First-principles data

When Cr2Ba3S6 (#167) is calculated with r2SCAN and PBEsol+U, the strongest infrared line is 201 cm-1, the strongest infrared line's intensity is 1159 km/mol, the total infrared intensity is 4287 km/mol and the highest polar longitudinal frequency is 329 cm-1.
We ran r2SCAN on ScCa2SbO6 (#14) and found that its strongest infrared line is 617 cm-1, its strongest infrared line's intensity is 818 km/mol, its total infrared intensity is 8974 km/mol and its highest polar longitudinal frequency is 752 cm-1.
When orthorhombic CuSrO2 is calculated with PBEsol+U, the strongest infrared line is 491 cm-1, the strongest infrared line's intensity is 618 km/mol, the total infrared intensity is 2074 km/mol and the highest polar longitudinal frequency is 615 cm-1.
When SnLa2CaO6 (#148) is calculated with r2SCAN, the strongest infrared line is 344 cm-1, the strongest infrared line's intensity is 4034 km/mol, the total infrared intensity is 8263 km/mol and the highest polar longitudinal frequency is 647 cm-1.
We ran r2SCAN and HSE06 on SCBO (SrCu2(BO3)2) (#121) and found that its strongest infrared line is 1332 cm-1, its strongest infrared line's intensity is 3527 km/mol, its total infrared intensity is 7100 km/mol and its highest polar longitudinal frequency is 1424 cm-1.
When YAlO3 (Pmc21) is calculated with r2SCAN, the strongest infrared line is 391 cm-1, the strongest infrared line's intensity is 730 km/mol, the total infrared intensity is 4057 km/mol and the highest polar longitudinal frequency is 890 cm-1.
We ran r2SCAN+U and HSE06 on Ruddlesden-Popper dicalcium manganate (#142) and found that its strongest infrared line is 616 cm-1, its strongest infrared line's intensity is 2797 km/mol, its total infrared intensity is 8980 km/mol and its highest polar longitudinal frequency is 829 cm-1.
We ran r2SCAN on SnCaO2S (#99) and found that its strongest infrared line is 334 cm-1, its strongest infrared line's intensity is 1177 km/mol, its total infrared intensity is 3317 km/mol and its highest polar longitudinal frequency is 680 cm-1.
We ran r2SCAN+U and HSE06 on BaMnB2O5 (P21/c) and found that its strongest infrared line is 1113 cm-1, its strongest infrared line's intensity is 1530 km/mol, its total infrared intensity is 6690 km/mol and its highest polar longitudinal frequency is 1470 cm-1.
We ran r2SCAN+rVV10 and r2SCAN on Sr4P2Te (#227) and found that its strongest infrared line is 221 cm-1, its strongest infrared line's intensity is 1884 km/mol, its total infrared intensity is 2083 km/mol and its highest polar longitudinal frequency is 274 cm-1.
We ran r2SCAN+U and HSE06 on Ti2MnO5 (#63) and found that its strongest infrared line is 377 cm-1, its strongest infrared line's intensity is 3170 km/mol, its total infrared intensity is 11291 km/mol and its highest polar longitudinal frequency is 844 cm-1.
We ran r2SCAN+U and HSE06 on MoScO4 (#60) and found that its strongest infrared line is 287 cm-1, its strongest infrared line's intensity is 1240 km/mol, its total infrared intensity is 10023 km/mol and its highest polar longitudinal frequency is 815 cm-1.
When BaOCNI (#62) is calculated with r2SCAN, the strongest infrared line is 2250 cm-1, the strongest infrared line's intensity is 1413 km/mol, the total infrared intensity is 2197 km/mol and the highest polar longitudinal frequency is 2288 cm-1.
We ran r2SCAN on ZnPdTeO6 (P-31c) and found that its strongest infrared line is 530 cm-1, its strongest infrared line's intensity is 3201 km/mol, its total infrared intensity is 5385 km/mol and its highest polar longitudinal frequency is 694 cm-1.
We ran r2SCAN and HSE06 on Ru2Ca2O7 (#46) and found that its strongest infrared line is 555 cm-1, its strongest infrared line's intensity is 3663 km/mol, its total infrared intensity is 22955 km/mol and its highest polar longitudinal frequency is 820 cm-1.
When Sr3TeS2 (#164) is calculated with r2SCAN+rVV10 and r2SCAN, the strongest infrared line is 178 cm-1, the strongest infrared line's intensity is 1060 km/mol, the total infrared intensity is 1781 km/mol and the highest polar longitudinal frequency is 267 cm-1.